Simulation summary

According to r2SCAN+rVV10 on rev-vdW-DF2 geometries, an ordered monolayer of the thiol C4H10S (R-SH → RS* + ½ H2, R = butyl) on bare (100)-oriented copper surface (5.26 molecules/nm², 2 per cell) (remark: this kind of calculation missed its lab check; without the metal adatoms that real thiolates bind; such changes were mostly too negative) has a change in work function after coating (Δφ) of -1.84 eV.

According to BEEF-vdW on rev-vdW-DF2 geometries, an ordered monolayer of the alkyne C6H10 (R-C≡CH → RCC* + ½ H2, R = butyl) on bare (0001)-oriented ruthenium surface (3.97 molecules/nm², 1 per cell) (remark: this kind of calculation missed its lab check; such changes were mostly too negative) has a change in work function after coating (Δφ) of -1.12 eV.